{"compound": "HfO₂(-111) (monoclinic, clean surface)", "system": "surface O atom (bonded to 2 Hf, and to Si of the adsorbate; level with the adsorbate-free surface's top heavy atom) beside intact adsorbed SiF4, surface coverage 0.76 nm⁻²", "method": "HSE06 ΔSCF on r²SCAN+rVV10 geometries", "remark": "its lab check passed, but had no case like this; at best metastable, as a reacted form is lower", "EB(O 1s) (adsorbate-free surface E_vac = 0, calibrated to one experimental line) [eV]": 536.35, "ΔEB(O 1s) relative to the substrate line [eV]": 0.87}
{"compound": "bare α-Al2O3(0001)", "system": "surface O atom (bonded to 5 Al; 2.2 Å below the adsorbate-free surface's top heavy atom; one of 2 alike) beside intact adsorbed SnCl4, coverage 0.73 per nm²", "method": "HSE06 ΔSCF on r²SCAN+rVV10 geometries", "remark": "its lab check passed, but had no case like this; partly dissociated, with a bond stretched by over 18%; at best metastable, as a reacted form is lower", "EB(O 1s) (adsorbate-free surface E_vac = 0, calibrated to one experimental line) [eV]": 535.63, "ΔEB(O 1s) relative to the substrate line [eV]": 0.40}